First-principles data

| compound | space group | case | theory | result |
|---|---|---|---|---|
| Sn5SiC4 | R3m | - | r2SCAN+rVV10 | DOS within ~0.2 eV of EF 0.346 states/eV per atom |
| tetragonal Ta2Ge | I4/mcm | - | DFT-LDA | DOS within ~0.2 eV of EF 0.601 states/eV per atom |
| SnZrSe2Te2 | Cm | -3.6% biaxial strain in the (100) plane | HSE06+D3(BJ) | DOS within ~0.2 eV of EF 0.161 states/eV per atom |
| hexagonal ScCuPb | P-62m | ε_biax = +1.6% in the (10-10) plane | WC | DOS within ~0.2 eV of EF 0.228 states/eV per atom |
| tetragonal Nb3Se2 | I4/mmm | ε_biax = +1% in the (001) plane | r2SCAN+D3(BJ) | DOS within ~0.2 eV of EF 0.408 states/eV per atom; E(ε) − E(0) 4.127 meV per atom; avg. in-plane stress (+ = tension) 3.670 GPa |
| orthorhombic scandium disilicide | Cmcm | lattice fixed to that of ScGe2 | r²SCAN | DOS within ~0.2 eV of EF 0.399 states/eV per atom |
| tetragonal ZrTi2Si2 | P4/mbm | uniaxial strain ε = -1% along [001] | GGA-PBEsol | DOS within ~0.2 eV of EF 0.764 states/eV per atom; E(ε) − E(0) 0.747 meV per atom; uniaxial normal stress (compression negative) -1.590 GPa |
| tetragonal ZrAu8 | I4/mmm | - | GGA-PBEsol | DOS within ~0.2 eV of EF 0.532 states/eV per atom |
| tetragonal FeNi6Ge | P4/mmm | uniaxial strain ε = -0.8% along [001] | DFT-LDA | DOS within ~0.2 eV of EF 0.787 states/eV per atom; DOS spin polarization near EF -33.33 %; maximum site-projected spin moment 2.756 μ_B |
| hexagonal SrCu | P6_3/mmc | - | HSE | DOS within ~0.2 eV of EF 0.465 states/eV per atom |
| tetragonal RhNi3Cu4 | I4/mmm | at p = 20 GPa | r²SCAN | DOS within ~0.2 eV of EF 1.103 states/eV per atom; DOS spin polarization near EF -65.82 %; maximum site-projected spin moment 0.593 μ_B |
| hexagonal BaZrAs2 | P6_3/mmc | ε_biax = +1% in the (10-10) plane | OFR2 | DOS within ~0.2 eV of EF 0.181 states/eV per atom |